DFT results

DFT (r2SCAN) run on KW2SbO8 in P1 finished: heat of formation = -2.12 eV/atom
DFT (r2SCAN) run on Li2CuNi7TiO11 in P1 finished: total magnetic moment per atom = 0.00 μB/atom
DFT (r2SCAN) run on Sr3V2WO9 in P4/mmm finished: photon-energy span of the optically clear window above the lowest-lying plasmon mode = 0.25 eV, CIELAB chroma = 22, CIE 1976 lightness (L*) = 46, a* (CIE 1976 L*a*b*) = -5, b* value = 21, lowest principal plasma energy = 2.36 eV
r2SCAN, quasi-harmonic to first order run on DyMg3 in Fm-3m finished: αV/3 at 300 K (r2SCAN) = 17.1 10⁻⁶/K, mean αL (r²SCAN, 300–1000 K) = 17.9 10⁻⁶/K, average Grüneisen parameter at 300 K (r2SCAN) = 1.33, constant-volume thermal pressure coefficient at 300 K from the r2SCAN functional = 2.15 MPa/K
AMSET without the carriers' screening of phonons (r2SCAN's bands fitted to HSE06's, with spin-orbit coupling) run on LiHf2Co2CuSn2 in R3m, temperature: 300, bands: hse06, carriers: holes, doping: 19 finished: AMSET-calculated hole mobility μh at 300 K = 100 cm²/Vs, hole mobility μh at 300 K along the second-highest-mobility axis (AMSET) = 104 cm²/Vs, POP share of the total hole scattering rate at 300 K (pure crystal) = 94 %, Fröhlich scattering rate for holes in the pristine material at 300 K = 25.0 per ps, AMSET-calculated mobility at 300 K for a hole concentration of 10¹⁹ cm⁻³ = 81 cm²/Vs, σ (p = 10¹⁹ cm⁻³, 300 K, AMSET) = 129 S/cm
DFT (r2SCAN) run on LaSiN2H in Pca21, temperature: 300 finished: κph ∥ c (300 K, BTE, r2SCAN) = 19.72 W/(m·K)
HSEsol run on PtSb2Se5 in R-3m finished: calculated bandgap energy = 0.23 eV
DFT (r2SCAN) run on (103) MgSi3P2 surface in I-4m2 (remark: may be polar) finished: surface energy per unit area = 1.07 J/m^2